First-principles data

At the HSE06 on r²SCAN+rVV10 geometries level, a 3-layer stack of WS2 in AbA CaC AbA stacking (sites lettered from the bottom, anions in capitals, in an applied vertical field D/ε0, positive upward, atoms held fixed) (remark: not checked against measurements) shows a calculated band gap under an applied electric field of -2 V/nm of 1.519 eV, a calculated band gap under an applied electric field of 0 V/nm of 1.776 eV and a calculated band gap under an applied electric field of 2 V/nm of 1.518 eV. At the HSE06 on r²SCAN+rVV10 geometries level, multilayer MoS<sub>2</sub> (N = 4 layers) in AbA/BcB/CaC/AbA registry (sites lettered from the bottom, anions in capitals, in an applied vertical field D/ε0, positive upward, atoms held fixed) (remark: not checked against measurements) shows a calculated band gap under an applied electric field of -2 V/nm of 1.220 eV, a calculated band gap under an applied electric field of 0 V/nm of 1.478 eV and a calculated band gap under an applied electric field of 2 V/nm of 0.983 eV. According to r²SCAN+rVV10, a parallel bilayer of MoSe2 on WSe2 in AbA BcB stacking (sites lettered from the bottom, anions in capitals, strained to a common lattice, in an applied vertical field D/ε0, positive upward, atoms held fixed) (remark: not checked against measurements) has a calculated band gap under an applied electric field of -2 V/nm of 1.203 eV, a calculated band gap under an applied electric field of -1 V/nm of 1.270 eV, a calculated band gap under an applied electric field of -0.4 V/nm of 1.308 eV, a calculated band gap under an applied electric field of 0 V/nm of 1.332 eV, a calculated band gap under an applied electric field of 0.4 V/nm of 1.355 eV and a calculated band gap under an applied electric field of 1 V/nm of 1.387 eV. At the HSE06 on r²SCAN+rVV10 geometries level, an α-In<sub>2</sub>Se<sub>3</sub>/α-In<sub>2</sub>Se<sub>3</sub> bilayer (top layer fourfold side up, bottom layer fourfold side down, stacking AbBcA BaCcB) (sites lettered from the bottom, anions in capitals, in an applied vertical field D/ε0, positive upward, atoms held fixed) (remark: not checked against measurements) shows a calculated band gap under an applied electric field of -2 V/nm of 1.222 eV, a calculated band gap under an applied electric field of 0 V/nm of 1.369 eV and a calculated band gap under an applied electric field of 2 V/nm of 1.236 eV. At the HSE06 on r²SCAN+rVV10 geometries level, an AbA-BcB-stacked parallel H-MoTe<sub>2</sub> bilayer (sites lettered from the bottom, anions in capitals, in an applied vertical field D/ε0, positive upward, atoms held fixed) (remark: not checked against measurements) shows a calculated band gap under an applied electric field of -2 V/nm of 1.384 eV, a calculated band gap under an applied electric field of 0 V/nm of 1.467 eV and a calculated band gap under an applied electric field of 2 V/nm of 1.284 eV.